Computed values

Na2SrSnS4 (I-42m)
functional: r²SCAN
remark: without LO-TO splitting
top zone-centre optical mode: 348 cm-1

YBi2O3Cl3 (Pmmn, no. 59)
functional: r2SCAN+D4
remark: without LO-TO splitting
top zone-centre optical mode: 506 cm-1